Computed values

Sn$_3$S$_4$Se$_2$, neutral vacant Sn site in a sheet, supercell of 36 atoms by DFT (LDA) (remark: doubtful) -> valence band maximum below the vacuum level 5.97 eV
Ba$_3$MoO$_6$ (space group R$\bar{3}$, No. 148) by DD-RSH-CAM -> calculated band gap 4.88 eV